H interstitial defect in amorphous InGaZnO₄; DD-PBE0 (remark: a learned potential made the glass; not checked against measurements; some of its traps are shallow in r2SCAN, and may ionise in a larger cell); standard deviation over sites of the energy as a hydroxyl beside two trapped electrons less that as a hydride (charge -1): 0.46 eV
otherwise H-terminated Si(001)-(2×1), reaction Si2H6(g) → SiH3* + SiH3* (dissociative adsorption) at the two atoms of one dimer (bare Si and bare Si), 2.36 nm² cell; HSE06-D3(BJ)//r²SCAN+rVV10 with a ωB97M-V cluster correction (remark: not checked against measurements); adsorption energy before reaction (negative if bound): -0.57 eV; reaction energy (from the separated reactants to the product): -2.79 eV
a 4-atom Co cluster on bare TiN(100), lowest form found, unreacted with the surface; r²SCAN+rVV10 (remark: this method missed its lab check); binding energy per atom against isolated adatoms (positive if bound): 0.96 eV; energy to detach one atom as an isolated adatom: 1.52 eV; binding energy per atom against free atoms (positive if bound): 3.28 eV; energy to split into adsorbed clusters of 2 and 2 atoms: 1.59 eV
Al2 Cu1 (space group I4/mcm), iodine interstitial defect, another low site, I takes a site of Al and pushes that atom out, I next to 4 Cu and 12 Al, host Al displaced off the lattice sites, 0.18 Å from the nearest ideal Al site; RPBE on rescaled r²SCAN geometries (remark: not checked against measurements; the small cell strains the interstitial, raising its energy); relative energy (above r2SCAN's most stable site, which has I next to 8 Al and 4 Cu, host Al displaced off the lattice sites; without zero-point energy): -0.11 eV